Calculations on AuSi4As2 (space group C2/m) with r²SCAN yield an average As-site bond length (5 nearest neighbors) of 2.586 angstrom.